Computed values

Formula; Case; Method; Remark; Quadrupole coupling C_Q of ¹¹⁵In [MHz]
amorphous InGaZnO4; "In atom (bonded to 5 O; to 6 O without the defect; 3.88 Å from the defect) at interstitial H (charge -1; as H on metal; nearest metals Zn at 1.7 Å, Ga at 1.7 Å, Ga at 3.1 Å, In at 3.4 Å and In at 3.4 Å)"; LAK on r2SCAN geometries; "such values missed their lab check, which had only other elements; a learned potential made the glass; usually not the lowest form at this charge; includes a lasting rearrangement of the glass"; -321